{"compound": "gaseous Ni(CO)3", "system": "name: tricarbonylnickel", "method": "ωB97M-V//ωB97X-D3(BJ)", "Ni 3d share of the orbital emptied by vertical ionization [%]": 91, "Ni 4s share of the orbital emptied by vertical ionization [%]": 8, "root-mean-square radius of the orbital emptied by vertical ionization [Å]": 0.8}
{"compound": "corundum-type Ga2O3", "system": "zirconium-for-gallium substitution (Zr_{Ga}), charge +1, no free-carrier scattering, 1e20 defects/cm³, averaged over directions", "method": "r²SCAN + T-matrix and Boltzmann transport", "remark": "this method missed its lab check on dopants that give free carriers; the defect's scattering is probably a little low", "lattice thermal conductivity at 300 K (with only the defect's force-constant change) [W/(m K)]": 15.3}
{"compound": "MgO", "space_group": "Fm-3m", "system": "Li migration by the interstitial mechanism, path: the lowest for long-range travel, charge +1", "method": "r2SCAN", "remark": "not checked against measurements", "migration barrier at a hydrostatic volume change of -1.5% [eV]": 1.514, "migration barrier at a hydrostatic volume change of +1.5% [eV]": 1.399, "migration barrier at -2% biaxial strain in the (001) plane in the most favourable orientation [eV]": 1.338, "migration barrier at +2% biaxial strain in the (001) plane in the most favourable orientation [eV]": 1.047, "migration barrier at -1% strain under uniaxial stress along [110] in the most favourable orientation [eV]": 1.437, "migration barrier at +1% strain under uniaxial stress along [110] in the most favourable orientation [eV]": 1.325}
{"compound": "amorphous In-Ga-Zn oxide (In:Ga:Zn = 1:2:1)", "system": "O atom (bonded to 1 In, 1 Ga and 1 Zn at 1.87 to 2.03 Å), defect-free, quenched sample 3", "method": "HSE06 on r²SCAN geometries", "remark": "such values missed their lab check; a learned potential made the glass", "quadrupole coupling C_Q of ¹⁷O [MHz]": 4.88}
{"compound": "Te-substitutional F in freestanding ML 2H-WTe2", "method": "HSE06", "remark": "the defect holds the carrier little better than the perfect sheet does; such values missed their lab check", "transition level above valence band (-1/-2) [eV]": 1.86, "transition level below conduction band (-1/-2) [eV]": -0.34, "transition level relative to the vacuum level (-1/-2) [eV]": -3.13}
{"compound": "Sc/1H-MoSe2 monolayer with one upper-face Se monovacancy (one Sc atom, no substrate)", "system": "at the transition state for passing through", "method": "r²SCAN+rVV10", "deformation energy of the sheet [eV]": 5.24}
{"compound": "BH2OC(CH3)(CHC(CH3)(O)) adsorbate on Ru(10-11)", "method": "rev-vdW-DF2", "remark": "some starts fell apart, so it may be short-lived", "zero-point energy change on adsorption [eV]": -0.17, "net Bader charge on the adsorbate [e]": -0.84, "work function change on adsorption (one adsorbate per 0.93 nm²) [eV]": -0.52, "highest harmonic wavenumber of the adsorbate [cm-1]": 3038}
{"compound": "amorphous In-Zn mixed oxide with a molar In-to-Zn ratio of 1:3", "system": "O atom (bonded to 4 Zn; 2.65 Å from the defect) at interstitial H (charge -1; as a hydroxyl; nearest metals Zn at 2.2 Å, In at 2.4 Å, Zn at 2.5 Å, In at 2.6 Å and Zn at 2.6 Å)", "method": "LAK on r²SCAN geometries", "remark": "such values missed their lab check; a learned potential made the glass; it may ionize in a larger cell; metals trap two of the electrons, and in HSE06 such forms are almost never as stable as charge +1; includes a lasting rearrangement of the glass", "quadrupole coupling C_Q of ¹⁷O [MHz]": 1.12}
{"compound": "single gas-phase pair of neutral Li and Hf atoms", "system": "lowest electronic state found, spin-unrestricted", "method": "scalar-relativistic r²SCAN", "expectation value of S² (0.4 Å apart)": 3.77, "expectation value of S² (0.45 Å apart)": 3.77, "expectation value of S² (0.5 Å apart)": 0.84, "expectation value of S² (0.6 Å apart)": 0.79, "expectation value of S² (0.7 Å apart)": 0.78, "expectation value of S² (0.8 Å apart)": 0.78}
{"compound": "gaseous Co(SiH3)", "system": "name: (silyl)cobalt", "method": "PBE0-D3(BJ)//ωB97X-D3(BJ)", "remark": "not checked against measurements; the double hybrid and the other functionals disagree; a ground state's spin is unsure", "adiabatic electron affinity [eV]": 0.87, "anion vertical detachment energy [eV]": 1.05}
{"compound": "bare W(110)", "system": "reaction AlMe3 → AlMe2* + Me* (AlMe3 = trimethylaluminium), 1.13 nm² cell, gas at 10 Pa", "method": "transition-state theory on r²SCAN+rVV10", "remark": "this method missed its lab check on sticking probabilities; an upper limit; no saddle was found", "log10 of the reaction probability per collision (250 °C)": 0.0}
{"compound": "alpha-SnO", "space_group": "P4/nmm", "system": "interstitial K", "method": "r²SCAN+rVV10 with HSE06 band edges", "remark": "a lower state may be missing; this method missed its lab check", "highest stable charge [e]": 1, "lowest stable charge [e]": 0.00}
{"compound": "gas-phase dissociative electron attachment e⁻ + Mo(CNMe) → Mo⁻ + CNMe", "system": "CNMe: methyl isocyanide", "method": "r²SCAN-D4//ωB97X-D3(BJ)", "remark": "not checked against measurements; a ground state's spin is unsure", "thermochemical threshold energy at 0 K [eV]": 0.57}
{"compound": "single Si vacancy at the mixed Pd/Si-terminated Pd2Si(11-21) surface (Fe2P type)", "system": "top atoms shifted to the lowest form found in the cut's own cell", "method": "r²SCAN + transition-state theory with r²SCAN vibrations", "remark": "this method missed its lab check on pure metals' adatoms; the vibrations may not be converged with the k-points; may depend on the cell's size; may not be converged with the cell's size; the crystal distorts easily, so it may depend on the cell; may be far off, as the crystal is nearly unstable", "log10 of the defect's own diffusion coefficient in cm²/s at 300 °C (across [11-2])": -17.2, "log10 of the surface mass-transport diffusivity δD in cm³/s at 100 °C (across [11-2], stoichiometric crystal)": -44.9, "log10 of the surface mass-transport diffusivity δD in cm³/s at 300 °C (across [11-2], stoichiometric crystal)": -32.3, "log10 of the surface mass-transport diffusivity δD in cm³/s at 400 °C (across [11-2], stoichiometric crystal)": -28.7}
{"compound": "Mo (110), bare", "system": "reaction MoOF4 → MoOF3* + F* at a full inhibitor layer of butanethiol (bound by BuSH → C4H9S* + ½ H2; 5.9 per nm²), 1.54 nm² cell", "method": "optB88-vdW//r²SCAN+rVV10", "remark": "not checked against measurements; from a constrained structure, not a true saddle; its electronic state is in doubt; the inhibitors move aside, over an unknown barrier; the top may be a constrained point on the way into the layer", "transition-state energy (relative to the separated reactants) [eV]": 0.54}
{"compound": "single gas-phase pair of neutral V and Au atoms", "system": "lowest electronic state found", "method": "scalar-relativistic r²SCAN", "highest occupied orbital energy (2.2 Å apart) [eV]": -4.33}
{"compound": "clean a-InGaZnO4 slab", "system": "C atom (bonded to 3 H and Al; C-Al 2.03 Å) of intact adsorbed AlMe3, coverage 0.86 per nm²", "method": "PBEsol ΔSCF on r²SCAN+rVV10 geometries", "remark": "its lab check passed, but had no case like this; one small patch, and a learned potential made the glass; at best metastable, as a reacted form is lower", "core-level C 1s binding energy (from the vacuum level of the adsorbate-free surface, calibrated to one measured line) [eV]": 289.60}
{"compound": "a-In–Ga–Zn–O with cation ratio In:Ga:Zn = 3:1:2", "system": "Zn atom (bonded to 4 O; 2.98 Å from the defect) at an O vacancy holding one H (charge +1; as H on metal; the missing O was bonded to 1 In, 1 Ga and 2 Zn; nearest metals Ga at 1.7 Å, In at 2.2 Å, Zn at 2.9 Å, Zn at 3.0 Å and Zn at 3.0 Å)", "method": "r2SCAN", "remark": "such values missed their lab check; a learned potential made the glass; includes a lasting rearrangement of the glass", "quadrupole coupling C_Q of ⁶⁷Zn [MHz]": -18.9, "field-gradient asymmetry η": 0.46}
{"compound": "surface-bound SiCl2F2 on silicon-terminated Mo3Si(110)", "method": "RPBE//rev-vdW-DF2", "remark": "the same calculation in rev-vdW-DF2 missed its lab check", "adsorption energy (negative if bound) [eV]": 0.21, "formation energy (against HF(g), SiH4(g), HCl(g) and H2(g)) [eV]": -3.47}
{"compound": "supported cluster of 5 molybdenum atoms on bare β-Si3N4(0001)", "system": "lowest form found, unreacted with the surface", "method": "r²SCAN+rVV10", "remark": "this method missed its lab check; the surface is metastable, as it has a lower form; the flat form isn't level", "binding energy per atom against isolated adatoms (positive if bound) [eV]": -0.18, "energy per atom relative to the bulk metal [eV]": 1.06, "binding energy per atom against free atoms (positive if bound) [eV]": 4.93, "energy to split into adsorbed clusters of 3 and 2 atoms [eV]": -1.16}
{"compound": "gaseous Me2S2", "system": "name: dimethyl disulfide", "method": "binary-encounter-Bethe (BEB) theory on Hartree-Fock orbitals with an ωB97M-V threshold", "remark": "not checked against measurements", "total electron-impact ionization cross section at 10 eV [Å²]": 0.303, "total electron-impact ionization cross section at 12 eV [Å²]": 1.10, "total electron-impact ionization cross section at 15 eV [Å²]": 2.59, "total electron-impact ionization cross section at 20 eV [Å²]": 5.52, "total electron-impact ionization cross section at 30 eV [Å²]": 9.60, "total electron-impact ionization cross section at 50 eV [Å²]": 12.7}
{"compound": "hydroxylated monoclinic HfO2 (-111) facet with 2.3 terminal OH and 2.3 μ-OH groups per nm²", "system": "C atom (in C9H17HfN2O3; bonded to H, 2 C and Hf; one of 5 alike) of the adsorbed product of the step O-Hf(C5H5)(NMe2)2* + O3 → O-Hf(C5H5)(NMe2)(NMeCH2-OOOH)* (earlier: HfCp(NMe2)3 binds at O-H and loses NMe2 as HNMe2), coverage 0.76 per nm²", "method": "HSE06 ΔSCF on r²SCAN+rVV10 geometries", "remark": "its lab check passed, but had no case like this; the product may have lower forms", "core-level C 1s binding energy (from the vacuum level of the adsorbate-free surface, calibrated to one measured line) [eV]": 289.78}
{"compound": "amorphous In-Zn oxide (In:Zn = 5:1)", "system": "In atom (bonded to 5 O; to 6 O without the defect; 2.62 Å from the defect) at an O vacancy holding two H (charge 0; as two H on metals; the missing O was bonded to 4 In and 1 Zn; nearest metals Zn at 1.7 Å, In at 2.4 Å, In at 2.6 Å, In at 2.7 Å and In at 2.7 Å)", "method": "r2SCAN", "remark": "such values missed their lab check, which had only other elements; a learned potential made the glass", "quadrupole coupling C_Q of ¹¹⁵In [MHz]": -165, "field-gradient asymmetry η": 0.29}
{"compound": "a-In–Ga–Zn–O with cation ratio In:Ga:Zn = 4:2:3", "system": "In atom (bonded to 5 O; 2.98 Å from the defect) at interstitial H (charge +1; as a hydroxyl; nearest metals In at 2.6 Å, In at 2.6 Å, In at 2.7 Å, Ga at 2.8 Å and In at 3.0 Å)", "method": "r2SCAN", "remark": "such values missed their lab check, which had only other elements; a learned potential made the glass", "quadrupole coupling C_Q of ¹¹⁵In [MHz]": 145, "field-gradient asymmetry η": 0.81}
{"compound": "reaction H3PO4 + Al(OH)2(SbH2)(H2O) → P(O)(OH)2(OAl(OH)2(H2O)) + SbH3 in aqueous solution", "system": "undissociated molecules at 1 mol/L in pure water, no explicit solvent", "method": "DLPNO-CCSD(T)/CBS//B3LYP-D4 plus ωB97M-V/SMD solvation", "remark": "checked against only a few measurements", "Gibbs energy of reaction at 25 °C [kJ/mol]": -123.0}
{"compound": "dissociative electron attachment to gas-phase TaO(OH) forming OH⁻ and TaO", "method": "r²SCAN-D4//ωB97X-D3(BJ)", "remark": "not checked against measurements", "thermochemical threshold energy at 0 K [eV]": 3.53}
{"compound": "CHCHCHCCHCO* + O* → CCHCHCCHCO* + OH* on Ir(111)", "method": "harmonic transition-state theory on rev-vdW-DF2", "remark": "this method missed its lab check on barriers", "log10 of the forward rate constant in s⁻¹ (200 °C, per site at unit coverages)": -2.7, "log10 of the forward rate constant in s⁻¹ (300 °C, per site at unit coverages)": 0.2, "log10 of the forward rate constant in s⁻¹ (400 °C, per site at unit coverages)": 2.3, "log10 of the backward rate constant in s⁻¹ (300 °C, per site at unit coverages)": 1.8}
{"compound": "H_ad on free-standing ML GaS", "method": "HSE06", "remark": "the same atoms are lower as another defect; not checked against measurements", "formation energy when neutral (from H2 gas) [eV]": 1.92}
{"compound": "GaP", "space_group": "P63mc, No. 186", "system": "slip by 1/3[-12-10] on (10-10), between atomic planes 1.11 Å apart, between its closer planes", "method": "r2SCAN", "remark": "not checked against measurements", "unstable stacking fault energy (also relaxed sideways) [mJ/m²]": 1782, "fraction of the slip at the energy's maximum (also relaxed sideways)": 0.5}
{"compound": "Si–N bond cleavage by HF together with H3O⁺ in the silicon nitride cluster model Si(NH2)2F-NHSiH3 in aqueous solution", "system": "3 further explicit waters, etchant at 1 mol/L, its parts already together, associative path", "method": "ωB97M-V/SMD//B3LYP-D4", "remark": "this method missed its lab check", "Gibbs energy of the reactant complex relative to the separated reactants (25 °C) [kJ/mol]": -12.2, "Gibbs energy of the first transition state relative to the separated reactants (Si-F forms and 3 H transfers, 25 °C) [kJ/mol]": -6.3, "Gibbs energy of the first intermediate relative to the separated reactants (adduct, 25 °C) [kJ/mol]": -97.4, "Gibbs energy of the second transition state relative to the separated reactants (Si-O forms, 25 °C) [kJ/mol]": -86.3, "Gibbs energy of the second intermediate relative to the separated reactants (adduct, 25 °C) [kJ/mol]": -115.0, "Gibbs energy of the third intermediate relative to the separated reactants (adduct, 25 °C) [kJ/mol]": -96.6}
{"compound": "gas-phase reaction Ti(NMe2)3(OtBu) → Ti(NMe2)3 + OtBu", "method": "a collision-limit estimate on PBE0-D3(BJ)", "remark": "not checked against measurements", "log10 of an upper bound on the high-pressure rate constant in s⁻¹ (200 °C)": -28.3, "log10 of an upper bound on the high-pressure rate constant in s⁻¹ (300 °C)": -20.0, "log10 of an upper bound on the high-pressure rate constant in s⁻¹ (400 °C)": -14.1}
{"compound": "O3 on the fully Si–H terminated 4H-SiC(0001) surface", "system": "coverage 1.02 per nm², reacted: split into OH (with H from the surface, on Si) and O2H (with H from the surface, on Si), 1 O-O bond opened", "method": "rev-vdW-DF2//r²SCAN+rVV10", "remark": "not checked against measurements; other products may be lower", "reactive adsorption energy from the gas (negative if exothermic) [eV]": -6.97}